First-principles data

Ni3AlSi2 in P-3m1 by r2SCAN -> mean atomic volume 11 A^3/atom